First-principles data

crystal  space group  case  functional  result
BiBa3O  Pm-3m, No. 221  (110) surface plane  r2SCAN+rVV10  surface energy 0.51 J/m2
NbAg3Se4  P-43m, No. 215  (110) surface plane  band alignment in G0W0 (on r2SCAN's bands)  ionisation energy by G0W0 5.54 eV; electron affinity by G0W0 at the most stable face 3.12 eV
SiO2: α-quartz with 3 C added, structure 6b2c42  -  -  DFT-r2SCAN  energy from the start -6.58 eV
KTaN2  P4/nmm  -  r2SCAN, with faces that PET-OMat relaxed and DFT didn't  formation energy of a 5 nm particle, from slabs that a learned potential alone relaxed -0.936 eV per atom
PaYO4  P4/mmm, No. 123  -  DFT-r2SCAN  net moment 0.00 μB/atom
TlBi(PO4)2  I-4m2  -  DFT-r2SCAN  calculated least direct gap 2.30 eV
half-Heusler NiTiSb  -  -  DFT-r2SCAN  density 7.34 g/cm³; energy above competing phases 52 meV/atom; cohesive energy 4.52 eV/atom; states at Fermi level 0.74 per eV per atom
Tm6Pb2BaS12  P-6, No. 174  -  DFT-r2SCAN  density 6.31 g/cm³; energy above competing phases 35 meV/atom
SrBaSb  I4/mmm, No. 139  -  DFT-r2SCAN  net moment 0.00 μB/atom
3R-AlCuO2  -  (01-12) surface plane  HSE06, with the vacuum from r2SCAN  ionisation energy by HSE06 5.77 eV; electron affinity by HSE06 2.29 eV
PdNiAs  P-62m, No. 189  -  DFT-r2SCAN  energy of formation -0.31 eV/atom
Zn2HgF6  Pbcn, No. 60  -  r2SCAN+rVV10  density-of-states mass of the electrons 0.47 mₑ; electron mass in the lightest direction 0.45 mₑ; electron mass in the heaviest direction 0.53 mₑ; electrons' distance to the next band at their edge 0.64 eV; density-of-states mass of the holes 25.70 mₑ; hole mass in the lightest direction 11.39 mₑ
Ir4Rh6Os  C2/m, No. 12  -  DFT-r2SCAN  energy of formation -0.01 eV/atom
WC gate on 2.2 nm HfO2 with a 0.5 nm SiO2 interfacial layer and an oxygen plane incorporating 1 C and 2 N  -  -  PBEsol interface line-up with HSE06 oxide band edges  effective work function 4.40 eV
HfPbO4  Cmmm, No. 65  -  DFT-r2SCAN  net moment 0.00 μB/atom
orthorhombic perovskite HfCaO3  -  -  DD-r2SCANH with spin-orbit coupling  calculated band gap 7.19 eV